Computed values

Task: estimate the GGA-PBEsol result for Cu grown pseudomorphically on the clean TiN(100) surface (remark: the same calculation in r2SCAN+rVV10 missed its lab check on wetting).
Answer: energy per atom to add ML 1, referenced to strain-free bulk metal (negative if wetting) 1.07 eV, film growth energy per atom for monolayer 2, referenced to the relaxed bulk metal -0.24 eV, film growth energy per atom for monolayer 3, referenced to the relaxed bulk metal 0.09 eV, change in surface energy on adding the first monolayer, relative to the bulk metal 1.92 J m⁻² and Eb per atom at 1 ML vs. free atoms (positive = bound) 3.01 eV

Task: estimate the r²SCAN+rVV10 result for a coherent epitaxial Ni film on Pt(100) (remark: this method missed its lab check on wetting).
Answer: energy per atom to add ML 1, referenced to strain-free bulk metal (negative if wetting) -0.02 eV, change in surface energy on adding the first monolayer, relative to the bulk metal -0.04 J m⁻², Eb per atom at 1 ML vs. free atoms (positive = bound) 4.87 eV and energy cost per atom of placing the first monolayer in the second layer, with the substrate's top layer above it -0.44 eV